zinc-blende gallium(III) phosphide (F-43m, cubic), pair made of P-site S and P-site S, charge +1, spin 1/2, about C2v symmetry, nucleus: P with 4 Ga at 2.36 Å, 5.97 Å from the atom with the most spin, mean of 4 alike / HSE06 hybrid DFT (remark: this charge is never the stable one; the isotropic part lacks core polarization) / ³¹P isotropic hyperfine interaction a<sub>iso</sub>: 38.9 MHz / dipolar ³¹P hyperfine coupling T (A∥ = A<sub>iso</sub> + 2T): 2.30 MHz
wurtzite gallium(III) nitride (P6<sub>3</sub>mc, hexagonal), pair made of N-site P and Ga-site Li, charge -1, spin 1/2, about C3v symmetry, nucleus: P with 3 Ga at 2.24 Å and 1 Li at 2.37 Å, part of the defect and with the most spin / DD-PBE0 on HSE06 geometries (remark: the isotropic part lacks core polarization) / ³¹P isotropic hyperfine interaction a<sub>iso</sub>: 553 MHz / dipolar ³¹P hyperfine coupling T (A∥ = A<sub>iso</sub> + 2T): 193 MHz
zinc-blende indium(III) phosphide, pair made of a P vacancy defect and In-site Si, charge +1, spin 1/2, about Cs symmetry, nucleus: P with 4 In at 2.55 to 2.57 Å, 6.28 Å from the atom with the most spin, mean of 2 alike / PBEsol on HSE06 geometries (remark: the isotropic part lacks core polarization; in a test radical the isotropic part was over 25% off the all-electron value) / ³¹P isotropic hyperfine interaction a<sub>iso</sub>: 40.3 MHz / dipolar ³¹P hyperfine coupling T (A∥ = A<sub>iso</sub> + 2T): 6.31 MHz